DFT results

| Crystal | Case | Functional | Remark | Result |
|---|---|---|---|---|
| clean θ-TaN(0001) (Ta-terminated) | ordered monolayer of the phosphonic acid C12H27O3P (R-PO(OH)2 → RPO3H* + ½ H2, R = dodecyl) | optB88-vdW on rev-vdW-DF2 geometries | not checked against measurements; the uncoated surface has a lower, rebuilt form; a small difference, which magnifies errors; at one density or more, a head's P has sunk onto the metal, so it's no plain phosphonate; at one density or more, a packing with broken molecules is lower, so the layer may not last; at one density or more, a proton has passed between the heads, so the equation gives their average form | reaction energy per added molecule (on going from 3.84 to 4.48 per nm², negative if favourable) -3.8 eV |
| hydroxylated wurtzite ZnO(0001), with 5.6 bridging OH per nm² | ordered monolayer of the aminosilane C22H49NSi (O-H* + R-SiMe2(NMe2) → O-SiMe2R* + HNMe2, R = octadecyl) | r2SCAN+rVV10 on rev-vdW-DF2 geometries | not checked against measurements; the polar slab has an unscreened field; a small difference, which magnifies errors | reaction energy per added molecule (on going from 2.22 to 2.77 per nm², negative if favourable) -2.6 eV |
| adsorbate-free AlN(101̄0) | ordered monolayer of the carboxylic acid C12H24O2 (R-COOH → RCOO* + H*, R = undecyl, H* on a surface anion) | BEEF-vdW on rev-vdW-DF2 geometries | not checked against measurements; a small difference, which magnifies errors | reaction energy per added molecule (on going from 2.59 to 3.24 per nm², negative if favourable) -5.2 eV; reaction energy per added molecule (on going from 3.24 to 4.32 per nm², negative if favourable) -3.2 eV |
| adsorbate-free GaN(101̄0) | ordered monolayer of the amine C10H6F17N (R-NH2 → RNH2*, R = 1H,1H,2H,2H-perfluorodecyl) | BEEF-vdW on rev-vdW-DF2 geometries | not checked against measurements; a small difference, which magnifies errors; at one density or more, protons moved, so the layer isn't quite the equation's product | reaction energy per added molecule (on going from 2.03 to 2.43 per nm², negative if favourable) -3.0 eV; reaction energy per added molecule (on going from 2.43 to 3.04 per nm², negative if favourable) -2.5 eV |
| bare Cu2O(111) | ordered monolayer of the amine C4H11N (R-NH2 → RNH2*, R = butyl) | optB88-vdW on rev-vdW-DF2 geometries | not checked against measurements; a non-stoichiometric surface may be more stable; a small difference, which magnifies errors; at one density or more, not every molecule is bonded to the surface; at one density or more, includes a rearrangement of the surface | reaction energy per added molecule (on going from 3.23 to 4.84 per nm², negative if favourable) -0.9 eV |
| bare rutile SnO2(110) | ordered monolayer of the carboxylic acid C8H8O2 (R-COOH → RCOO* + H*, R = benzyl, H* on a surface anion) | optB88-vdW on rev-vdW-DF2 geometries | not checked against measurements; sensitive to the slab's thickness; a small difference, which magnifies errors; at one density or more, not every molecule is bonded to the surface; at one density or more, protons moved, so the layer isn't quite the equation's product | reaction energy per added molecule (on going from 3.11 to 4.66 per nm², negative if favourable) -1.1 eV |
| adsorbate-free RuO₂(110) | ordered monolayer of the sulfonic acid C8H18O3S (R-SO3H → RSO3* + H*, R = octyl, H* on a surface anion) | optB88-vdW on rev-vdW-DF2 geometries | not checked against measurements; r2SCAN+rVV10's magnetism here may be an artefact; a small difference, which magnifies errors; at one density or more, not every molecule is bonded to the surface; at one density or more, protons moved, so the layer isn't quite the equation's product; at one density or more, without spin, though the layer may be magnetic | reaction energy per added molecule (on going from 3.40 to 5.10 per nm², negative if favourable) -1.8 eV |
| clean Rh(111) single-crystal surface | ordered monolayer of the alkyne C12H5F17 (R-C≡CH → RCC* + ½ H2, R = 1H,1H,2H,2H-perfluorodecyl) | r2SCAN+rVV10 on rev-vdW-DF2 geometries | not checked against measurements; a small difference, which magnifies errors | reaction energy per added molecule (on going from 2.30 to 2.68 per nm², negative if favourable) -3.3 eV; reaction energy per added molecule (on going from 2.68 to 3.22 per nm², negative if favourable) -3.0 eV |
| pristine (110) surface of rutile TiO₂ | ordered monolayer of the phosphonic acid C12H24F3O3P (R-PO(OH)2 → RPO3H* + H*, R = 12,12,12-trifluorododecyl, H* on a surface anion) | optB88-vdW on rev-vdW-DF2 geometries | not checked against measurements; sensitive to the slab's thickness; a small difference, which magnifies errors; at one density or more, not every molecule is bonded to the surface; at one density or more, protons moved, so the layer isn't quite the equation's product | reaction energy per added molecule (on going from 3.49 to 3.92 per nm², negative if favourable) -1.6 eV |
| adsorbate-free TiN(100) | ordered monolayer of the carboxylic acid C12H25NO2 (R-COOH → RCOO* + ½ H2, R = 11-aminoundecyl) | rev-vdW-DF2 | not checked against measurements; a small difference, which magnifies errors | reaction energy per added molecule (on going from 3.20 to 3.74 per nm², negative if favourable) -3.7 eV; reaction energy per added molecule (on going from 3.74 to 4.48 per nm², negative if favourable) -3.3 eV |
| clean Ta(110) single-crystal surface | ordered monolayer of the thiol C11H22S (R-SH → RS* + ½ H2, R = undec-10-enyl) | rev-vdW-DF2 | not checked against measurements; a small difference, which magnifies errors | reaction energy per added molecule (on going from 3.72 to 4.35 per nm², negative if favourable) -3.4 eV; reaction energy per added molecule (on going from 4.35 to 5.21 per nm², negative if favourable) -2.6 eV |
| 4H-SiC(0001) surface with 1 ML OH (one per outermost Si atom) | ordered monolayer of the aminosilane C15H35NOSi (O-H* + R-SiMe2(NMe2) → O-SiMe2R* + HNMe2, R = 11-hydroxyundecyl) | BEEF-vdW on rev-vdW-DF2 geometries | not checked against measurements; on the hexagonally stacked one of this polytype's two terraces; a small difference, which magnifies errors; at one density or more, the reference surface relaxed to a lower form | reaction energy per added molecule (on going from 2.04 to 2.44 per nm², negative if favourable) 0.4 eV |